| formula | case | theory | remark | etch product desorption energy [eV] |
|---|---|---|---|---|
| fluorinated (-111) facet of m-ZrO2 carrying 18.0 F per square nanometre | reaction Zr(Me2amd)* + 3 F* → Zr vacancy + ZrF3(Me2amd)(g) (Me2amd = N,N'-dimethylacetamidinate) at a top Zr atom (originally bonded to 6 F; already out on the surface, 6.4 Å from its lattice site), in a rebuilt form of the surface, 1.33 nm² cell | RPBE//r2SCAN+rVV10 | not checked against measurements; includes a rearrangement of the surface; the surface has many rebuilt forms, and lower ones may exist; the surface is metastable, as it has a lower form | 0.31 |
| Cl-covered monoclinic HfO2(-111), 9.2 Cl atoms/nm² | reaction Hf(acnac)* + 3 Cl* → Hf vacancy + HfCl3(acnac)(g) (acnac = 4-iminopent-2-en-2-olate) at a top Hf atom (originally bonded to 4 O and 3 Cl), 1.31 nm² cell | RPBE//r2SCAN+rVV10 | not checked against measurements; includes the strain of a crowded layer; may include a rearrangement of the surface | -0.35 |
| ZnF2(101) | reaction ZnCl2* → Zn vacancy + ZnCl2(g) at a top Zn atom (originally bonded to 5 F), 1.32 nm² cell | HSE06-D3(BJ)//r2SCAN+rVV10 | not checked against measurements; a state may be metastable | 2.91 |
| MgF2(110) | reaction MgI2* → Mg vacancy + MgI2(g) at a top Mg atom (originally bonded to 5 F), 1.58 nm² cell | RPBE//r2SCAN+rVV10 | not checked against measurements; a state may be metastable | 1.39 |